Cd4Zn2Se5Te (space group Cm), neutral Zn vacancy (V_Zn) (next to 3 Se and 1 Te), supercell of 36 atoms
functional: DD-RSH-CAM
computed maximum gap around the Fermi energy: 1.300 eV
total spin magnetic moment of the cell: 2 μ_B
maximum atom-resolved spin moment: 0.510 μ_B

Zr2CoS4 (space group Cm), (010) slab, film 8.9 angstroms in thickness
functional: MACE-MPA-0 (machine-learned potential)
γ_surf: 0.9 J m-2

Cs2MgCrH6 (space group P-3m1)
functional: PBEsol+SOC
maximum atom-resolved spin moment: 1.920 μ_B
maximum on-site orbital magnetic moment (absolute value): 0.030 μ_B

HgTlCl, (100) film, about 9 Å thick (on the ordered crystal's own axes), with Br for the outermost Cl
functional: r²SCAN
VBM depth below vacuum: 5.5 eV

ordered Hg0.4Zn0.6Se0.4Te0.6 (space group R3m)
functional: HSE06
computed band gap: 0.7 eV

KGaH2 (space group Cmcm), (001) slab, film 4.5 angstroms in thickness
functional: r²SCAN
γ_surf: 0.4 J m-2

ordered PbS0.75Se0.25 (space group Cmmm), neutral interstitial O atom (O_i), 32-atom host supercell, chemical potentials taken from the elemental phases
functional: GGA-PBEsol
energy of formation: -0.4 eV

MnCu2Al Heusler alloy, (110) slab, film 4.1 angstroms in thickness
functional: LDA
remark: doubtful
spin polarisation of the electronic states near the Fermi level: -6.09 %

Ta2O5 (tantalum(V) oxide) (space group Pmmn), Si-for-O substitution (Si_O) (site 1 of 3), dopant: Si, 10%
functional: r2SCAN+SOC
remark: doubtful: the moment doesn't fit the electron count, so bands are partly filled on this k-mesh
total spin magnetic moment of the cell: 0.847 μ_B
maximum atom-resolved spin moment: 0.201 μ_B
maximum on-site orbital magnetic moment (absolute value): 0.015 μ_B

Pd2CuAl3 (space group P-3m1)
functional: OFR2
average DOS within approximately ±0.2 eV of the Fermi level: 0.215 states/eV per atom

MgLa3Pt2AuIn2 (space group Amm2), Ge substituting for In, 1 in 8
functional: r²SCAN
energy of substitution: 0.2 eV

Rb4Fe2S5 (space group P-1), neutral interstitial Cu atom (Cu_i), 44-atom host supercell, chemical potentials taken from the elemental phases
functional: r²SCAN
remark: not the ground state; doubtful
energy of formation: -0.9 eV

MgPdAu6 (space group I4/mmm)
functional: PET-OMAD-S (machine-learned potential)
remark: without LO-TO splitting
highest phonon wavenumber at q = 0 (without LO–TO splitting): 259 cm-1

Ag5Pb2O6 (space group P-31m), neutral interstitial B atom (B_i), supercell of 26 atoms
functional: LDA
average DOS within approximately ±0.4 eV of the Fermi level: 0.088 states/eV per atom

Fe5CoNi4 (space group P4/m), (110) slab, film 7.9 angstroms in thickness
functional: HSE06
computed band gap: 0.0 eV

LaAgO (space group P4/nmm)
functional: LDA
remark: doubtful: it includes the strain energy of another functional's geometry
ΔEf: -2.1 eV per atom

scheelite-type ScVO4 (space group I41/a), Zn substituting for V, 1 in 4
functional: r2SCAN+rVV10
total spin magnetic moment of the cell: 3 μ_B
maximum atom-resolved spin moment: 0.712 μ_B

MgScRhPd (space group F-43m)
functional: PET-MAD-S 1.6 (machine-learned potential)
bulk modulus B0: 116 GPa

In5Al2N3As4 (space group R3m)
functional: GGA-PBEsol
average DOS within approximately ±0.4 eV of the Fermi level: 0.085 states/eV per atom

LiSr4B3N6 (space group Im-3m)
functional: AK13
hole conductivity effective mass (directional harmonic mean): 0.937 m₀

Y3NiAl3Ge2 (space group P-62m), (10-10) slab, film 11.9 angstroms in thickness
functional: HSE12s
work function Φ: 3.0 eV

CaRuO4 (space group I4_1/amd), Ir-for-Ru substitution (Ir_Ru), 1 out of 8
functional: SOGGA
total spin magnetic moment of the cell: 1 μ_B
maximum atom-resolved spin moment: 0.975 μ_B

ordered Sc2PSe0.5S0.5 (space group C2/c)
functional: GGA-PBEsol
ΔEf: -1.8 eV per atom

Ga3AlBAs5 (space group Cm)
functional: HSE06
V/N: 21 Å³/atom